{"compound": "Rb2SnTe5", "space_group": "I4/mcm, no. 140", "method": "r2SCAN+rVV10", "density ρ [g cm⁻³]": 5.28, "energy above the lowest-energy combination of other phases [meV per atom]": -25, "cohesion energy [eV per atom]": 2.87, "observed": "Rb2SnTe5 (tetragonal): density = 5.31 g/cm³ (X-ray density)"}
{"compound": "Ta2Co5Rh", "space_group": "P4/mmm, no. 123", "method": "r2SCAN", "density ρ [g cm⁻³]": 12.73, "energy above the lowest-energy combination of other phases [meV per atom]": 33, "cohesion energy [eV per atom]": 5.79, "N(E_F) [per eV per atom]": 0.62}
{"compound": "Ni3Ga2GeSi3", "space_group": "Pmmn, no. 59", "method": "r2SCAN", "density ρ [g cm⁻³]": 6.33, "energy above the lowest-energy combination of other phases [meV per atom]": 16, "cohesion energy [eV per atom]": 4.51, "N(E_F) [per eV per atom]": 0.22}
{"compound": "Ca2MgWO6 (calcium magnesium tungstate)", "space_group": "P21/c, no. 14", "method": "r2SCAN", "density ρ [g cm⁻³]": 5.53, "energy above the lowest-energy combination of other phases [meV per atom]": -28, "cohesion energy [eV per atom]": 6.10}
{"compound": "Mo16Ga5Al7B16", "space_group": "Cmm2, no. 35", "method": "r2SCAN", "density ρ [g cm⁻³]": 7.48, "energy above the lowest-energy combination of other phases [meV per atom]": 22, "N(E_F) [per eV per atom]": 0.24}
{"compound": "Rb3LuF6", "space_group": "C2/c", "system": "no spin", "method": "r2SCAN+rVV10", "density ρ [g cm⁻³]": 4.81, "cohesion energy [eV per atom]": 4.83}
{"compound": "Be2GeSiAs4", "space_group": "I-4, no. 82", "method": "r2SCAN", "density ρ [g cm⁻³]": 4.48, "energy above the lowest-energy combination of other phases [meV per atom]": 0, "cohesion energy [eV per atom]": 3.71}
{"compound": "Mg2NiIr2Si", "space_group": "Cmcm, no. 63", "method": "r2SCAN", "density ρ [g cm⁻³]": 9.93, "energy above the lowest-energy combination of other phases [meV per atom]": -22, "cohesion energy [eV per atom]": 5.08, "N(E_F) [per eV per atom]": 0.47}
{"compound": "Ir2Be2Zn", "space_group": "I4/mmm, no. 139", "method": "r2SCAN", "density ρ [g cm⁻³]": 13.60, "energy above the lowest-energy combination of other phases [meV per atom]": 45, "cohesion energy [eV per atom]": 5.15, "N(E_F) [per eV per atom]": 0.33}
{"compound": "Nd11As12Se11", "space_group": "Pm", "method": "r2SCAN", "density ρ [g cm⁻³]": 6.73, "energy above the lowest-energy combination of other phases [meV per atom]": 30, "N(E_F) [per eV per atom]": 0.06}
{"compound": "Co3RuAl4", "space_group": "Im-3m, no. 229", "method": "r2SCAN", "density ρ [g cm⁻³]": 6.77, "energy above the lowest-energy combination of other phases [meV per atom]": -2, "cohesion energy [eV per atom]": 4.95, "N(E_F) [per eV per atom]": 0.22}
{"compound": "LaNd2O4", "space_group": "R-3m, no. 166", "method": "r2SCAN", "density ρ [g cm⁻³]": 7.21, "energy above the lowest-energy combination of other phases [meV per atom]": 93, "N(E_F) [per eV per atom]": 0.28}